Sr5Ca3Ni2S12 (R32) by HSE06 hybrid DFT => energy of mixing from Ca4NiS6 and Sr4NiS6 in the R-3c structure 18.81 meV/atom
Sr3Ca5Ni2S12 (R32) by DFT-LDA (remark: doubtful: it includes the strain energy of another functional's geometry) => energy of mixing from Ca4NiS6 and Sr4NiS6 in the R-3c structure -2.570 meV/atom